At the r2SCAN+rVV10 level, the (11-20)-oriented 180° domain wall in GaP with the wurtzite structure (armchair inversion domain boundary) shows a d_mean(Ga) inside a domain of 2.354 angstrom, a mean Ga bond length at the domain wall of 2.349 angstrom and a mean Ga bond length at the transition state for domain-wall motion of 2.341 angstrom.
According to r2SCAN+rVV10, the (10-10)-oriented 180° domain wall in Ga0.750In0.250N with the wurtzite structure (zigzag inversion domain wall IDB*, one random distribution of the alloying elements, 216 sites in the model) has a d_mean(Ga) inside a domain of 1.958 angstrom, a d_mean(In) inside a domain of 2.125 angstrom, a mean Ga bond length at the domain wall of 1.951 angstrom and a mean In bond length at the domain wall of 2.128 angstrom.
At the r2SCAN+rVV10 level, the (31-40)-oriented 180° domain wall in GaN with the wurtzite structure (kinked IDB*, kink spacing 3½ cells, migrating by kink motion, +4% biaxial strain perpendicular to the polar axis) shows a d_mean(Ga) inside a domain of 1.985 angstrom, a mean Ga bond length at the domain wall of 1.982 angstrom and a mean Ga bond length at the transition state for domain-wall motion of 1.987 angstrom.
According to r2SCAN+rVV10, rutile TiO2 with 2 Ti replaced by Ga and 1 oxygen vacancy in a supercell of 8 formula units (most stable configuration found, fully relaxed cell, P1 symmetry) (remark: not checked against measurements) has an average bond length dav of Ga of 1.922 angstrom, a shortest Ga–X bond (X = any bonded atom) of 1.870 angstrom, an effective coordination number (ECoN) of Ga of 4.9, a Δr_max(Ga) from the ideal site of 0.37 angstrom, an average bond length dav of Ti of 1.940 angstrom and a shortest Ti–X bond (X = any bonded atom) of 1.745 angstrom.
According to r2SCAN+rVV10, perovskite SrHfO3 with 1 Ga for Hf and 1 Ta for Hf in 8 formula units (lowest arrangement found, stress-free, space group P-1) (remark: not checked against measurements) has an average bond length dav of Ga of 2.013 angstrom, a shortest Ga–X bond (X = any bonded atom) of 1.984 angstrom, an effective coordination number (ECoN) of Ga of 5.9, a Δr_max(Ga) from the ideal site of 0.00 angstrom and a Δr_max(O) from the ideal site of 0.49 angstrom.
At the r2SCAN+rVV10 level, the (10-10)-oriented 180° domain wall in Ga0.833In0.167N with the wurtzite structure (zigzag inversion domain wall IDB*, one random distribution of the alloying elements, 216 sites in the model) shows a d_mean(Ga) inside a domain of 1.954 angstrom, a d_mean(In) inside a domain of 2.120 angstrom, a mean Ga bond length at the domain wall of 1.948 angstrom and a mean In bond length at the domain wall of 2.119 angstrom.
According to r2SCAN+rVV10, the (10-10)-oriented 180° domain wall in Ga0.917B0.083N with the wurtzite structure (zigzag inversion domain wall IDB*, one random distribution of the alloying elements, 216 sites in the model) has a d_mean(Ga) inside a domain of 1.940 angstrom, a d_mean(B) inside a domain of 1.651 angstrom, a mean Ga bond length at the domain wall of 1.933 angstrom and a mean B bond length at the domain wall of 1.640 angstrom.
At the r2SCAN+rVV10 level, the (10-10)-oriented 180° domain wall in Ga0.917La0.083N with the wurtzite structure (zigzag inversion domain wall IDB*, one random distribution of the alloying elements, 216 sites in the model) shows a d_mean(Ga) inside a domain of 1.959 angstrom, a d_mean(La) inside a domain of 2.318 angstrom, a mean Ga bond length at the domain wall of 1.953 angstrom and a mean La bond length at the domain wall of 2.386 angstrom.
According to r2SCAN+rVV10, the (21-30)-oriented 180° domain wall in Ga0.935Sc0.065N with the wurtzite structure (IDB* with kinks 2.5 u.c. apart, migration step = shift of the existing kinks, one random sample, N = 216 sites) has a d_mean(Ga) inside a domain of 1.947 angstrom, a d_mean(Sc) inside a domain of 2.063 angstrom, a mean Ga bond length at the domain wall of 1.942 angstrom and a mean Sc bond length at the domain wall of 2.062 angstrom.
At the r2SCAN+rVV10 level, rutile TiO2 with 2 Ti replaced by Ga and 1 oxygen vacancy in a supercell of 8 formula units (lowest-energy configuration found, (110) film coherently strained to IrO2, space group P1) (remark: not checked against measurements; for one orientation of the dopants) shows an average bond length dav of Ga of 1.939 angstrom, a shortest Ga–X bond (X = any bonded atom) of 1.873 angstrom, an effective coordination number (ECoN) of Ga of 4.9, a Δr_max(Ga) from the ideal site of 0.37 angstrom, an average bond length dav of Ti of 1.944 angstrom and a shortest Ti–X bond (X = any bonded atom) of 1.772 angstrom.
At the r2SCAN+rVV10 level, the alpha-PbO2-type polymorph of TiO2 with 4 gallium and 4 tantalum co-substituted for titanium in every 8 formula units (most stable configuration found, cell and ions fully relaxed, P2/c symmetry) (remark: not checked against measurements; the α-PbO2-type cell's phonons weren't tested) shows an average bond length dav of Ga of 1.982 angstrom, an effective coordination number (ECoN) of Ga of 5.9, an average bond length dav of Ta of 1.972 angstrom and an effective coordination number (ECoN) of Ta of 5.6.
According to r2SCAN+rVV10, the (21-30)-oriented 180° domain wall in Ga0.500Sc0.500N with the wurtzite structure (IDB* with kinks 2.5 u.c. apart, migration step = shift of the existing kinks, one random sample, N = 216 sites) has a d_mean(Ga) inside a domain of 1.973 angstrom, a d_mean(Sc) inside a domain of 2.090 angstrom, a mean Ga bond length at the domain wall of 1.977 angstrom and a mean Sc bond length at the domain wall of 2.095 angstrom.
At the r2SCAN+rVV10 level, perovskite CaTiO3 with 4 La for Ca and 4 Ga for Ti in 8 formula units (one quasi-random cell, stress-free, space group P1) (remark: not checked against measurements) shows an average bond length dav of Ga of 1.978 angstrom, a shortest Ga–X bond (X = any bonded atom) of 1.922 angstrom, an effective coordination number (ECoN) of Ga of 6, a Δr_max(Ga) from the ideal site of 0.05 angstrom and a Δr_max(O) from the ideal site of 0.45 angstrom.
At the r2SCAN+rVV10 level, the (21-30)-oriented 180° domain wall in Ga0.630Sc0.370N with the wurtzite structure (IDB* with kinks 2.5 u.c. apart, migration step = shift of the existing kinks, one random sample, N = 216 sites) shows a d_mean(Ga) inside a domain of 1.965 angstrom, a d_mean(Sc) inside a domain of 2.076 angstrom, a mean Ga bond length at the domain wall of 1.967 angstrom and a mean Sc bond length at the domain wall of 2.074 angstrom.
According to r2SCAN+rVV10, the (10-10)-oriented 180° domain wall in Ga0.917Y0.083N with the wurtzite structure (zigzag inversion domain wall IDB*, one random distribution of the alloying elements, 216 sites in the model) has a d_mean(Ga) inside a domain of 1.954 angstrom, a d_mean(Y) inside a domain of 2.195 angstrom, a mean Ga bond length at the domain wall of 1.949 angstrom and a mean Y bond length at the domain wall of 2.205 angstrom.
According to r2SCAN+rVV10, the (21-30)-oriented 180° domain wall in Ga0.750Sc0.250N with the wurtzite structure (IDB* with kinks 2.5 u.c. apart, migration step = shift of the existing kinks, one random sample, N = 216 sites) has a d_mean(Ga) inside a domain of 1.958 angstrom, a d_mean(Sc) inside a domain of 2.069 angstrom, a mean Ga bond length at the domain wall of 1.955 angstrom and a mean Sc bond length at the domain wall of 2.063 angstrom.